compound	symmetry	system	theory	remark	²⁷Al C_Q [MHz]	Voronoi spin population of the atom [electrons]
AlN	-	pair made of a N-site vacancy and a Ga dopant on an Al site, charge 0, spin 1/2, about C1 symmetry, nucleus: Al with 3 N at 1.88 to 1.91 Å, 3.09 Å from the atom with the most spin	DD-PBE0 on HSE06 geometries	-	9.16	0.123
α-Al2O3	R-3c	Cl on O's site next to interstitial O, charge 0, spin 1/2, about C1 symmetry, nucleus: Al with 4 O at 1.77 to 1.85 Å and 1 Cl at 2.28 Å, 2.93 Å from the atom with the most spin	DD-PBE0 on HSE06 geometries	this charge is never the stable one	14.8	-0.004